* CaBi [P6₃/mmc, hexagonal], under biaxial strain of +0.8% in the (0001) plane: PET-OMat-S (machine-learned potential) (remark: without LO-TO splitting) highest-frequency Γ mode without LO–TO splitting 178 cm-1
* nickel orthosilicate [Fd-3m, cubic], biaxially strained by +1.6% in the (110) plane, cell otherwise fixed: TASK magnetic moment per atom 0.6 μB/atom
* Nb₂RhNiCu₂Al₂ [P-4m2, tetragonal]: PET-OMat-S (machine-learned potential) bulk modulus K 171 GPa
* LiAgS [Cmme]: DSH theoretical E_gap 3.4 eV
* Ag2CdSiSeTe3 [Cm], -3.6% biaxial strain in the (100) plane: PBEsol mean atomic volume 28 Å³/atom
* Na₂MgGeSe₄ [I-4, tetragonal], at p = 1 GPa: r2SCAN+rVV10 (remark: doubtful: it relaxed to a cell whose proportions differ from the given one's by over 8%) mean atomic volume 25 Å³/atom
* Cs2NaCdF6 [Fm-3m], +3.6% biaxial strain in the (001) plane: WC density of states N(E) averaged over approximately EF ± 0.2 eV 0.865 states/eV per atom
* Li₂SiSSe₂ [Cmc2₁, orthorhombic]: PBEsol bulk modulus K 34 GPa